First-principles data

* ordered Hf0.5Zr0.5Se1.75Te0.25 (Cm), +2% uniaxial strain along [001], other dimensions held: r2SCAN+D3(BJ) E_strain 3.606 meV atom⁻¹, uniaxial stress (+ tensile, − compressive) 2.192 GPa